{"compound": "Pt2PdIn4(10-11) surface", "space_group": "R-3m, No. 166", "system": "7.2 Å thick film", "method": "GGA-PBEsol", "E_surf [J m⁻²]": 0.86}
{"compound": "Zr2NiAsP", "space_group": "P63/mmc, No. 194", "system": "neutral Ni antisite on the Zr site (NiZr), 30-atom supercell", "method": "r2SCAN+rVV10", "electronic DOS in a window of about ±0.4 eV centered on the Fermi energy [states/eV per atom]": 0.365}
{"compound": "Ti2Cr2AlGa11", "space_group": "Fmm2", "method": "GGA-PBEsol", "density [g/cm³]": 6.967, "nearest-neighbor distance averaged over all atoms [Å]": 2.646, "a-axis lattice constant [Å]": 7.485, "cell length b [Å]": 7.495, "unit cell dimension c [Å]": 16.89, "average distance from Al to its 12 nearest neighbors [Å]": 2.760}
{"compound": "TaVSe5", "space_group": "Pmn21, No. 31", "method": "rev-vdW-DF2", "remark": "doubtful: the gap is so narrow that the bands may be inverted", "harmonic average of the effective mass of holes over crystal directions [m_0]": 0.733}
{"compound": "Ni4AuAgIn6", "space_group": "P2/m, No. 10", "system": "neutral Au antisite on the In site (AuIn) (next to 1 Ag, 1 Au, 3 In and 4 Ni), 36-atom supercell", "method": "BEEF-vdW", "electronic DOS in a window of about ±0.4 eV centered on the Fermi energy [states/eV per atom]": 0.489}
{"compound": "chalcopyrite MgSiP2", "expt.": "band gap = 2.03 eV (chalcopyrite)", "method": "DSH", "calculated max. energy gap near EF [eV]": 2.209, "calculated gap between the highest occupied and lowest unoccupied levels [eV]": 2.209}
{"compound": "ZnAl2GeN4", "space_group": "I-42m, No. 121", "system": "Bi on the Zn site (BiZn), substitution level 1/5", "method": "r2SCAN meta-GGA", "a-axis lattice constant [Å]": 4.525, "unit cell dimension c [Å]": 8.782, "average distance from the impurity site to the 4 nearest atoms [Å]": 2.328, "volume change per atom [%]": 3.533}
{"compound": "YPSe4", "space_group": "P-1, No. 2", "system": "two-dimensional crystal, number of layers: 1", "method": "r2SCAN+D3(BJ)", "cleavage energy [J m⁻²]": 0.27}
{"compound": "Cs2MgMnCl6", "space_group": "I4/mmm, No. 139", "system": "Br on the Cl site (BrCl), substitution level 1/18", "method": "r2SCAN meta-GGA", "a-axis lattice constant [Å]": 7.206, "unit cell dimension c [Å]": 10.29, "average distance from the impurity site to the 2 nearest atoms [Å]": 2.679, "volume change per atom [%]": 1.045}
{"compound": "GaAl3N4", "space_group": "Cc, No. 9", "system": "O on the N site (ON) (site 4 of 4), substitution level 1/16", "method": "GGA-PBEsol", "energy of substitution [eV]": -0.73}
{"compound": "YPdSn", "space_group": "P31m, No. 157", "method": "HISS", "electronic DOS in a window of about ±0.4 eV centered on the Fermi energy [states/eV per atom]": 0.313}
{"compound": "SrPdTe", "space_group": "P-6m2, No. 187", "method": "MVS", "calculated minimum vertical band gap [eV]": 0.547}
{"compound": "Y2Cu3Zn4Al", "space_group": "P-4m2", "system": "neutral Cu-on-Zn antisite (site 1 of 3), 40-atom cell, from the pure elements", "method": "r2SCAN+SOC", "remark": "doubtful: it includes the strain energy of another functional's geometry", "defect formation energy [eV]": 0.43}
{"compound": "Y2Sc2BBr5", "space_group": "C2/m, No. 12", "method": "GGA-PBEsol", "electronic DOS in a window of about ±0.4 eV centered on the Fermi energy [states/eV per atom]": 0.398}
{"compound": "Rb2ThAg2Se4", "space_group": "C2/m", "system": "neutral Ag vacancy, 27-atom cell, from the pure elements", "method": "r2SCAN meta-GGA", "defect formation energy [eV]": 1.11}
{"compound": "2H-ScCuO2", "system": "Au on the Sc site (AuSc), substitution level 1/8", "expt.": "undoped ScCuO2 (phase not stated): optical gap = 3.3 eV", "method": "WC", "remark": "doubtful: the moment doesn't fit the electron count, so bands are partly filled on this k-mesh", "calculated max. energy gap near EF [eV]": 1.254, "calculated gap between the highest occupied and lowest unoccupied levels [eV]": 0.000}
{"compound": "Cu2NiAu3Ag3In6", "space_group": "R3", "method": "PET-OMat-S (machine-learned potential)", "Hill-averaged shear modulus GH [GPa]": 15.40, "VRH Young's modulus [GPa]": 43.31, "frequency of the highest optical mode at Γ in the computed cell [1/cm]": 184.1, "alloy formation enthalpy from the P3m1 parent compounds NiAuAgIn2 and CuAuAgIn2 [meV atom⁻¹]": -3.158, "Poisson's ratio (Voigt–Reuss–Hill average)": 0.406, "vL (polycrystal) [km s⁻¹]": 3.137}
{"compound": "NaGeSb", "space_group": "P63mc, No. 186", "system": "Si on the Sb site (SiSb), substitution level 1/8", "method": "r2SCAN meta-GGA", "a-axis lattice constant [Å]": 4.046, "unit cell dimension c [Å]": 11.44, "average distance from the impurity site to the 3 nearest atoms [Å]": 2.471, "volume change per atom [%]": -2.812}
{"compound": "MnN4H8Cl2", "space_group": "C2/m, No. 12", "system": "neutral Mn antisite on the Cl site (MnCl), 30-site supercell, all Δμ = 0 relative to the elemental phases", "method": "PET-OMat-S (machine-learned potential)", "defect formation energy [eV]": 6.83}
{"compound": "RbAgI2(100) surface", "space_group": "I-4m2, No. 119", "system": "9.0 Å thick film", "method": "HSE06 hybrid DFT", "E_surf [J m⁻²]": 0.11}
{"compound": "WB4", "space_group": "P63/mmc, No. 194", "method": "GGA-PBEsol", "volume [Å3/atom]": 8.2}
{"compound": "TiNbGa6", "space_group": "P4/mmm, No. 123", "method": "HISS", "electronic DOS in a window of about ±0.4 eV centered on the Fermi energy [states/eV per atom]": 0.182}
{"compound": "Cu2Al5", "system": "slab model of the (101) surface, thickness t ≈ 8 Å", "method": "AM05", "workfunction [eV]": 3.85}
{"compound": "wurtz-stannite Cu2FeSiS4", "system": "Ga on the Si site (GaSi), substitution level 1/4", "method": "r2SCAN meta-GGA", "energy of substitution [eV]": 0.04}
{"compound": "Ta4NbMo2C7", "space_group": "Cm", "system": "neutral C vacancy (next to 1 Mo, 2 Nb and 3 Ta), 42-atom cell", "method": "HSE06 hybrid DFT", "electronic DOS in a window of about ±0.4 eV centered on the Fermi energy [states/eV per atom]": 0.315}
{"compound": "TiCoSn", "space_group": "P63/mmc, No. 194", "system": "neutral Ti antisite on the Co site (TiCo), 36-atom supercell", "method": "r2SCAN meta-GGA", "electronic DOS in a window of about ±0.4 eV centered on the Fermi energy [states/eV per atom]": 0.824}
{"compound": "Zr3Nb2N5(100) surface", "space_group": "C2/m, No. 12", "system": "9.2 Å thick film", "method": "GGA-PBEsol", "workfunction [eV]": 4.41}
{"compound": "Pb3SnSe4(100) surface", "space_group": "I4/mmm, No. 139", "system": "6.1 Å thick film", "method": "HSE06 hybrid DFT", "electron affinity (EA) [eV]": 2.88}
{"compound": "HfTi4C2N3(110) surface", "space_group": "I4mm, No. 107", "system": "4.3 Å thick film", "method": "r2SCAN meta-GGA", "nearest-neighbor distance averaged over all atoms [Å]": 2.077, "distance between the top and bottom atomic planes of the slab [Å]": 2.290, "minimum interatomic distance [Å]": 2.032}
{"compound": "CaMnF6", "space_group": "Fm-3m, No. 225", "method": "MS-B86bl", "remark": "doubtful", "effective mass of electrons [m_0]": 5.80}
{"compound": "Co7Pd4Ni3", "space_group": "P3m1", "system": "Pt substituting for Pd (site 4 of 4), 25% Pt", "method": "GGA-PBEsol", "a-axis lattice constant [Å]": 2.582, "unit cell dimension c [Å]": 28.78, "average distance from the impurity site to the 12 nearest atoms [Å]": 2.660, "volume change per atom [%]": 0.690}
{"compound": "Rh3NiGa2", "space_group": "P4/mmm, No. 123", "method": "HSE06 hybrid DFT", "electronic DOS in a window of about ±0.2 eV centered on the Fermi energy [states/eV per atom]": 0.277, "spin polarization near the Fermi level [%]": -54.42, "largest local spin magnetic moment μ_spin [Bohr magnetons]": 1.265}